First-principles data

Calculations on Al$_2$Cu$_5$Si in I4/mmm with r2SCAN+D4 yield a V/N of 12.2 A^3/atom. With HSE06 hybrid DFT, we obtain for In$_4$NbRh$_6$Ti in I4/mmm a density of states within about 0.4 eV of the Fermi energy of 0.390 states/eV per atom, a Hill shear modulus of 64.61 GPa, an aggregate Young's modulus Y (VRH) of 172.8 GPa, a highest Γ-point phonon frequency of the simulation cell of 278.2 cm-1, a mixing energy relative to TiRh$_3$In$_2$ and NbRh$_3$In$_2$ in the P4/mmm structure of 10.02 meV per atom and a Voigt-Reuss-Hill Poisson ratio ν$_{VRH}$ of 0.337. With r2SCAN meta-GGA, we obtain for a neutral Ga monovacancy (site 1 of 4) in ordered Ga$_{0.7}$Al$_{0.3}$ in P-1 (30-atom cell, Ga-rich) an E$_f$ of -0.16 eV. Calculations on Zn7Ga3 in P-1 with HISS yield a density of states within about 0.4 eV of the Fermi energy of 0.201 states/eV per atom. Calculations on ordered Ge$_{0.25}$Si$_{0.75}$ (001) in Pmmn (21.9 Å film, hydrogen-capped) with DFT-LDA (remark: doubtful: the cell isn't fully relaxed) yield an ionization energy of 4.77 eV. Calculations on a neutral As vacancy (site 1 of 6) in Al7As6Sb in R3m (42-atom cell) with r2SCAN meta-GGA yield an average outward displacement of the defect's nearest neighbors of -0.201 angstrom and a largest displacement magnitude among host-lattice atoms of 0.618 angstrom. With HSE06 hybrid DFT, we obtain for Ir$_7$La$_3$Rh$_2$ in C2/m a density of states within about 0.4 eV of the Fermi energy of 0.610 states/eV per atom. With HSE06 hybrid DFT, we obtain for a sheet of SnAt2 in P63mc (3 layers) a calculated direct band gap of 1.817 eV and a directionally averaged hole effective mass (harmonic mean) of 2.189 m₀. Calculations on Fe$_2$P$_2$U in I4/mmm with r2SCAN meta-GGA (remark: doubtful) yield a V/N of 14.3 A^3/atom. Calculations on F$_{13}$SSr$_4$Zn$_3$ in P1 (far pair) with vdW-DF-cx (remark: doubtful: it includes the strain energy of another functional's geometry) yield a pair interaction energy (negative = attractive) of -0.425 eV. Calculations on the (100) surface of Fe5Ir4 in I4/mmm (7.8 Å film) with optPBE-vdW yield a net magnetic moment μ of 1.52 μ_B/atom. With r2SCAN meta-GGA, we obtain for Sn$_2$Ta in P6$_2$22 a lattice constant a of 5.367 angstrom, a unit-cell edge length c of 7.415 angstrom, a mass density of 11.27 g/cc, a mean nearest-neighbour (NN) spacing of 2.915 angstrom and a smallest interatomic separation of 2.915 angstrom. With r2SCAN meta-GGA, we obtain for the (001) surface of NbRuP in Pnma (3.6 Å film) a calculated band gap of 0.00 eV. Calculations on a Bi substitutional on W (next to 1 C and 5 N) in CN$_3$NbW$_3$ in Cm (1 in 9) with HSE06 hybrid DFT (remark: doubtful: it includes the strain energy of another functional's geometry) yield a substitutional energy of 5.14 eV. Calculations on Ca$_2$Cu$_4$MgSi$_3$ in P-4m2 with HSEsol yield a density of states within about 0.4 eV of the Fermi energy of 0.304 states/eV per atom. With HSE06 hybrid DFT, we obtain for an Al substitutional on Sn in stannite CdCu$_2$Se$_4$Sn (1 in 4) (remark: doubtful: it includes the strain energy of another functional's geometry) a substitutional energy of -0.78 eV.